Calculated properties

DFT (r2SCAN) predicts that Rh2PdZn9 in P4/mmm has an average Bader volume of Rh of 17.4 Å^3, an average Bader volume of Pd of 17.5 Å^3 and an average Bader volume of Zn of 12.3 Å^3.
DFT (r2SCAN) gives MgInF6 in Fm-3m an average Bader volume of Mg of 4.4 Å^3, an average Bader volume of In of 11.1 Å^3 and an average Bader volume of F of 16.8 Å^3.
DFT (r2SCAN) gives Au3In2Sn in P2_1/m an average Bader volume of Au of 25.3 Å^3, an average Bader volume of In of 19.5 Å^3 and an average Bader volume of Sn of 21.3 Å^3.
r²SCAN+rVV10 gives C10H13NaO9 in P-1 an average Bader volume of Na of 8.2 Å^3, an average Bader volume of H of 4.3 Å^3, an average Bader volume of C of 7.6 Å^3 and an average Bader volume of O of 16.4 Å^3.
DFT (r2SCAN) gives Y2CuAg in Amm2 an average Bader volume of Y of 17.9 Å^3, an average Bader volume of Cu of 26.8 Å^3 and an average Bader volume of Ag of 30.1 Å^3.
r²SCAN+rVV10 gives Hf2TaTe6 in C2/m an average Bader volume of Hf of 14.7 Å^3, an average Bader volume of Ta of 16.1 Å^3 and an average Bader volume of Te of 37.6 Å^3.
DFT (r2SCAN) gives Ba5Ag2Zn5 in C2/m an average Bader volume of Ba of 32.1 Å^3, an average Bader volume of Ag of 30.5 Å^3 and an average Bader volume of Zn of 34.4 Å^3.
DFT (r2SCAN) gives BaCaGa4O8 in P-31m an average Bader volume of Ba of 23.3 Å^3, an average Bader volume of Ca of 11.9 Å^3, an average Bader volume of Ga of 8.7 Å^3 and an average Bader volume of O of 15.2 Å^3.